Simulation summary

Crystal	Case	Functional	Remark	Total energy difference with respect to the Pca2_1 ferroelectric film [meV per formula unit]
monoclinic (P21/c) HfO2 with uncompensated vacancies on 1.56% of the O sites	clamped to the polar phase's (111) plane at +2% biaxial strain, in its own lowest orientation, Hf32O63 cell	r2SCAN+rVV10	not checked against measurements	-11.7